Computed values

Cd3Zn2O5 [R-3m]
functional: PBE
density ρ: 7.500 g/cm3
average nearest-neighbor distance: 2.266 Å
cell parameter a: 3.236 Å
c: 40.12 Å
average nearest-neighbor distance at the 6-coordinate Cd site: 2.364 Å

FeCoC2O6 [R-3]
functional: PBEsol
density of states N(E) averaged over approximately EF ± 0.2 eV: 0.836 states/eV per atom
spin polarization near EF: -100 %
maximum site-projected spin moment: 3.466 μ_B

AuCuSnBi [P2/m]
functional: MACE-MPA-0 (machine-learned potential)
atomic volume: 22.9 Å3/atom

Y3Sc2N5 [R-3m]
functional: PET-OMAD-S+D3(BJ) (machine-learned potential)
Voigt–Reuss–Hill shear modulus: 137.1 GPa
Young's modulus (Voigt–Reuss–Hill average): 329.0 GPa
elastic tensor component C11: 354.1 GPa
elastic tensor component C12: 91.27 GPa
elastic tensor component C13: 96.90 GPa
elastic tensor component C33: 363.4 GPa